First-principles data

Sc6P2Te3S [P-1], Se substituting for P, 1 in 6 by PET-OMAD-S (machine-learned potential) → substitution energy -0.11 eV
K<sub>3</sub>TeH [#221], sulfur replacing tellurium, 1 of 8 replaced by PBEsol → substitution energy 0.32 eV